Computed values

Q: What does r²SCAN give for MgMn$_{4}$P$_{2}$ (space group Cmmm, No. 65)?
A: The absorption of a small sphere in water (400 to 700 nm) is 13 μm²/μm³ and the absorption of a small sphere in water (700 to 1350 nm) is 4.9 μm²/μm³.

Task: estimate the r2SCAN+rVV10 result for SSb$_{4}$Y$_{5}$ (space group Immm, No. 71).
Answer: absorption of a small sphere in water (400 to 700 nm) 12 μm²/μm³ and absorption of a small sphere in water (700 to 1350 nm) 5.3 μm²/μm³